Calculated properties

Formula, Case, Theory, Remark, Li 1s XPS chemical shift vs. Li on the Ga site (q = -2) [eV]
beta-gallium oxide, "Li substitutional on Ga complexed with a F substitutional on O, charge -1, on the O site with 3 Ga at 1.84 to 1.94 Å and the Ga site with 4 O at 1.84 to 1.87 Å, atom: Li with 3 O at 1.84 to 1.90 Å and 1 F at 1.98 Å, part of the defect", HSE06 ΔSCF on r²SCAN geometries, "such values missed their lab check, which had only other elements", 0.07